Computed values

With r2SCAN meta-GGA, we obtain for P-site Sn (SnP) in Al3PAsSb [P3m1, No. 156] (site fraction 1/4) a ΔE_sub of 2.3 eV.
With vdW-DF-cx, we obtain for Sb substituting for Ta (site 1 of 2) in TaSiC2 [P3m1] (1 in 8) (remark: doubtful: it includes the strain energy of another functional's geometry) a ΔE_sub of 4.0 eV.
With optB88-vdW, we obtain for Se-site S (SSe) (next to 3 Mo) in WMoSe2Te2 [P3m1, No. 156] (site fraction 1/8) (remark: doubtful: it includes the strain energy of another functional's geometry) a ΔE_sub of -0.5 eV.
With DFT (PBEsol), we obtain for C-site O (OC) in Ti4CN3 [Pm-3m, No. 221] (site fraction 1/4) (remark: doubtful) a ΔE_sub of -3.8 eV.
Calculations on Na substituting for Li in Li2FeCoP2 [P-4m2] (1 in 8) with SevenNet-l3i5 (machine-learned potential) yield a ΔE_sub of 0.7 eV.
With r2SCAN meta-GGA, we obtain for Al-site Zn (ZnAl) in In2AlAsSb2 [P3m1, No. 156] (site fraction 1/4) a ΔE_sub of 0.4 eV.
Calculations on S-site Se (SeS) in 2H-TaS2 [P63/mmc, No. 194] (site fraction 1/16) with MACE-MPA-0 (machine-learned potential) (remark: doubtful: it includes the strain energy of another functional's geometry) yield a ΔE_sub of 0.3 eV.
Calculations on Ge substituting for Sb (site 1 of 2) in In3As2Sb [Pm] (1 in 4) with r2SCAN meta-GGA yield a ΔE_sub of 0.9 eV.
Calculations on Nb-site Zr (ZrNb) in HfNbC2 [R-3m, No. 166] (site fraction 1/7) with PET-OMAD-S (machine-learned potential) yield a ΔE_sub of -0.6 eV.
With r2SCAN meta-GGA, we obtain for Ti-site Hf (HfTi) in TiTaC2 [P4/mmm, No. 123] (site fraction 1/8) a ΔE_sub of 0.0 eV.
With DFT-LDA, we obtain for S substituting for Br in a sheet of MoAsBr (1 in 12) (remark: doubtful: it includes the strain energy of another functional's geometry) a ΔE_sub of -0.7 eV.
With DFT (PBE), we obtain for Bi-site Pb (PbBi) in Li2MgBi [P4/mmm, No. 123] (site fraction 1/8) a ΔE_sub of 0.7 eV.
Calculations on Ti-site W (WTi) (site 2 of 3) in TaTi3Si4 [Pmmm, No. 47] (site fraction 1/12) with PET-OMAD-S (machine-learned potential) yield a ΔE_sub of 1.2 eV.
Calculations on Ge-site In (InGe) (9-fold site) in Ta5Ge3 [Fmmm, No. 69] (site fraction 1/12) with DFT (PBEsol) (remark: doubtful: it includes the strain energy of another functional's geometry) yield a ΔE_sub of 2.2 eV.
With r2SCAN meta-GGA, we obtain for Al substituting for Si (next to 6 Co and 3 Pd) in CoPdSi [P-62m] (1 in 9) (remark: doubtful: it includes the strain energy of another functional's geometry) a ΔE_sub of 0.6 eV.
Calculations on In substituting for Al in CuAlSe2 [Amm2] (1 in 9) with MACE-MPA-0 (machine-learned potential) (remark: doubtful: it includes the strain energy of another functional's geometry) yield a ΔE_sub of 0.6 eV.
With DFT (PBEsol), we obtain for Rb incorporated on the K sublattice in Na3K2Br5 [I4/mmm, tetragonal] (1/10 substitution) a ΔE_sub of 0.1 eV.
Calculations on Mg-site Ag (AgMg) in MgRuSn4 [I4/mcm, No. 140] (site fraction 1/4) with BLYP (remark: doubtful: it includes the strain energy of another functional's geometry) yield a ΔE_sub of 0.8 eV.
With DFT (PBE), we obtain for Ga substituting for Si in PdSi [P213] (1 in 16) a ΔE_sub of -0.7 eV.
Calculations on Nb-site Hf (HfNb) (site 1 of 4) in TaNb2N3 [Cm, No. 8] (site fraction 1/12) with SevenNet-0+D3(BJ) (machine-learned potential) yield a ΔE_sub of -1.1 eV.
Calculations on Sc-site Mg (MgSc) in Sc4Ir7Si6 [Im-3m, No. 229] (site fraction 1/8) with r2SCAN meta-GGA yield a ΔE_sub of 1.8 eV.
Calculations on Se-site Sb (SbSe) (site 2 of 5) in Mo4Se5Te3 [P3m1, No. 156] (site fraction 1/15) with PBE+D3(BJ) yield a ΔE_sub of 1.7 eV.
Calculations on P substituting for Se in ZrTiCSe [R3m] (1 in 7) with DFT (PBEsol) yield a ΔE_sub of 0.4 eV.
With PET-OMat-S (machine-learned potential), we obtain for La-site Lu (LuLa) in RbLaS2 [R-3m, No. 166] (site fraction 1/7) a ΔE_sub of 0.4 eV.